DFT results

NbO4Ti (No. 8) | r2SCAN+U | mean Bader charge on titanium atoms 2.29 e | mean Bader charge on niobium atoms 2.66 e | mean Bader charge on oxygen atoms -1.24 e
Sr3Pt2Bi4 (C2/m) | r2SCAN+rVV10 | mean Bader charge on strontium atoms 1.36 e | mean Bader charge on platinum atoms -0.93 e | mean Bader charge on bismuth atoms -0.55 e
C12H8Cl2CuN4 (No. 14) | r2SCAN+rVV10 | mean Bader charge on copper atoms 1.06 e | mean Bader charge on carbon atoms 0.36 e | mean Bader charge on nitrogen atoms -1.28 e | mean Bader charge on hydrogen atoms 0.14 e | mean Bader charge on chlorine atoms -0.64 e
AgSbTe (No. 12) | r2SCAN+rVV10 | mean Bader charge on silver atoms 0.00 e | mean Bader charge on antimony atoms 0.27 e | mean Bader charge on tellurium atoms -0.26 e
O3PbTi (No. 11) | r2SCAN+rVV10 | mean Bader charge on lead atoms 1.37 e | mean Bader charge on titanium atoms 2.29 e | mean Bader charge on oxygen atoms -1.22 e
CuZn8Zr3 (No. 160) | DFT (r2SCAN) | mean Bader charge on zirconium atoms 1.22 e | mean Bader charge on copper atoms -0.19 e | mean Bader charge on zinc atoms -0.44 e
Rb3Mn2Br7 (I4/mmm) | r2SCAN+U+rVV10 | mean Bader charge on rubidium atoms 0.87 e | mean Bader charge on manganese atoms 1.36 e | mean Bader charge on bromine atoms -0.76 e
FeNi3Pd (P-1) | DFT (r2SCAN) | mean Bader charge on iron atoms 0.53 e | mean Bader charge on nickel atoms -0.05 e | mean Bader charge on palladium atoms -0.39 e
CeRu4Sn6 (I-42m) | DFT (r2SCAN) | mean Bader charge on cerium atoms 1.51 e | mean Bader charge on ruthenium atoms -0.80 e | mean Bader charge on tin atoms 0.28 e
VMnAl (I4mm) | DFT (r2SCAN) | mean Bader charge on vanadium atoms 0.40 e | mean Bader charge on manganese atoms -0.59 e | mean Bader charge on aluminum atoms 0.19 e
La8Cu2Al (C2/m) | DFT (r2SCAN) | mean Bader charge on lanthanum atoms 0.64 e | mean Bader charge on copper atoms -1.68 e | mean Bader charge on aluminum atoms -1.76 e
AuGe4Rh3Y2 (No. 115) | DFT (r2SCAN) | mean Bader charge on yttrium atoms 1.79 e | mean Bader charge on rhodium atoms -0.95 e | mean Bader charge on gold atoms -0.80 e | mean Bader charge on germanium atoms 0.02 e
Ba8MgAu4 (C2/m) | DFT (r2SCAN) | mean Bader charge on barium atoms 0.94 e | mean Bader charge on magnesium atoms -1.39 e | mean Bader charge on gold atoms -1.53 e
Pd3Si4Zr2 (No. 64) | DFT (r2SCAN) | mean Bader charge on zirconium atoms 1.50 e | mean Bader charge on palladium atoms -1.02 e | mean Bader charge on silicon atoms 0.01 e
PtAu(SO4)2 (C2/m) | DFT (r2SCAN) | mean Bader charge on platinum atoms 1.56 e | mean Bader charge on gold atoms 0.67 e | mean Bader charge on sulfur atoms 4.05 e | mean Bader charge on oxygen atoms -1.29 e
RhS3U (No. 62) | DFT (r2SCAN) | mean Bader charge on rhodium atoms 0.44 e | mean Bader charge on uranium atoms 2.08 e | mean Bader charge on sulfur atoms -0.84 e
Ca2CrO6Ru (No. 14) | r2SCAN+U | mean Bader charge on calcium atoms 1.60 e | mean Bader charge on chromium atoms 1.92 e | mean Bader charge on ruthenium atoms 2.08 e | mean Bader charge on oxygen atoms -1.20 e
P2Ru2Sm (No. 139) | DFT (r2SCAN) | mean Bader charge on samarium atoms 1.62 e | mean Bader charge on ruthenium atoms -0.28 e | mean Bader charge on phosphorus atoms -0.53 e
alpha-Ce (No. 225) | DFT (r2SCAN) | mean Bader charge on cerium atoms 0.00 e
BrGaHg2 (No. 11) | r2SCAN+rVV10 | mean Bader charge on mercury atoms 0.00 e | mean Bader charge on gallium atoms 0.64 e | mean Bader charge on bromine atoms -0.63 e
Rb4MgH6 (P4/mnc) | DFT (r2SCAN) | mean Bader charge on rubidium atoms 0.79 e | mean Bader charge on magnesium atoms 1.65 e | mean Bader charge on hydrogen atoms -0.80 e
BaMnS5Y2 (No. 140) | DFT (r2SCAN) | mean Bader charge on barium atoms 1.52 e | mean Bader charge on yttrium atoms 2.03 e | mean Bader charge on manganese atoms 1.16 e | mean Bader charge on sulfur atoms -1.35 e
Ba12In7Mg (No. 148) | DFT (r2SCAN) | mean Bader charge on barium atoms 0.86 e | mean Bader charge on magnesium atoms 1.22 e | mean Bader charge on indium atoms -1.66 e
La2NiPt3As4 (P-4m2) | DFT (r2SCAN) | mean Bader charge on lanthanum atoms 1.66 e | mean Bader charge on nickel atoms -0.05 e | mean Bader charge on platinum atoms -0.83 e | mean Bader charge on arsenic atoms -0.20 e
CsF6NaSi (No. 149) | DFT (r2SCAN) | mean Bader charge on cesium atoms 0.96 e | mean Bader charge on sodium atoms 0.91 e | mean Bader charge on silicon atoms 3.41 e | mean Bader charge on fluorine atoms -0.88 e
Hf5P6 (C2/m) | DFT (r2SCAN) | mean Bader charge on hafnium atoms 1.88 e | mean Bader charge on phosphorus atoms -1.57 e
Bi2Se4V (No. 12) | r2SCAN+rVV10 | mean Bader charge on bismuth atoms 1.14 e | mean Bader charge on vanadium atoms 1.22 e | mean Bader charge on selenium atoms -0.87 e
H5PtRb3 (No. 127) | DFT (r2SCAN) | mean Bader charge on rubidium atoms 0.80 e | mean Bader charge on platinum atoms -0.22 e | mean Bader charge on hydrogen atoms -0.44 e
defect chalcopyrite In2Se4Zn | r2SCAN+rVV10 | mean Bader charge on zinc atoms 0.80 e | mean Bader charge on indium atoms 1.12 e | mean Bader charge on selenium atoms -0.76 e
CuSe2 (No. 12) | DFT (r2SCAN) | mean Bader charge on copper atoms 0.52 e | mean Bader charge on selenium atoms -0.26 e
Y3Pt2Zn3 (P-62m) | DFT (r2SCAN) | mean Bader charge on yttrium atoms 1.69 e | mean Bader charge on platinum atoms -1.85 e | mean Bader charge on zinc atoms -0.46 e
ScIrCl6 (C2) | r2SCAN+rVV10 | mean Bader charge on scandium atoms 2.01 e | mean Bader charge on iridium atoms 1.03 e | mean Bader charge on chlorine atoms -0.51 e